Computed values

With HSE06, we obtain for Hf2ZrO6 [P21/c, #14] a calculated band gap of 5.39 eV.
With HSE06, we obtain for Ge4SiS6 [Cc, #9] a calculated lowest direct bandgap of 2.33 eV and a calculated energy gap including spin-orbit interaction of 2.15 eV.
Calculations on SrBe4SnO7 [P63mc, #186] with HSE06 yield a calculated lowest direct bandgap of 6.49 eV and a calculated energy gap including spin-orbit interaction of 6.49 eV.
Calculations on Mg2ZnBeTe4 [Pm, #6] with derived from a search for surface states (r2SCAN+rVV10) (remark: may differ on a face or cut of like energy) yield a fraction of the bulk semilocal band gap retained at the surface of 100 %.
Calculations on Y4Al2O9 [P21/c, #14] with DD-r2SCANH with spin-orbit coupling yield a calculated band gap of 7.45 eV.
Calculations on a neutral missing O atom in La7Sc8ThO24 [P-1, #2] with r²SCAN yield a change in net spin moment caused by a single vacancy of 0.71 μ_B.
With HSE06 with spin-orbit coupling where it matters, averaged at 300 K, over all directions, we obtain for Mg3SeS2 [Immm] a ⟨m_h*⟩ (HSE06) of 0.71 m_0.
In experiments on ZnO (phase not stated), the band gap is 3.37 eV (direct, bulk, approximate). With HSE06, we obtain for BCT-ZnO a calculated band gap of 2.53 eV.
Calculations on CsCdAlTe3 [C2221, #20] with r2SCAN+rVV10 yield a volume per atom of 37.8 Å³ per atom.
Calculations on CuGeO3 (21-30) [P-62m, #189] with r2SCAN+U+rVV10 yield a surface energy σ of 0.29 J/m2.
With r²SCAN, we obtain for SrLaCuZnSi2 [P3m1] a volume per atom of 22.6 Å³ per atom.
Calculations on GeTa2O6 [P-1, #2] with r2SCAN+rVV10 yield an elastic shear modulus of 74 GPa and an elastic modulus of 188 GPa.
Calculations on HgZn2Be3Te6 [Pmc21] with r²SCAN yield a B_0 of 52 GPa.
Calculations on SrPtZn [P63/mmc, #194] with r²SCAN yield a volume per atom of 23.5 Å³ per atom.
With r²SCAN, we obtain for UTi7N8 (100) [Fm-3m, #225] a surface energy σ of 1.40 J/m2.
Calculations on Rh4As3Se5 [R3] with r²SCAN yield a formation energy per atom of -0.60 eV/atom.